ScInGaN3 [Cm], +0.8% biaxial strain in the (100) plane; PET-OMAD-S (machine-learned potential); average volume per atom: 13.7 Å3/atom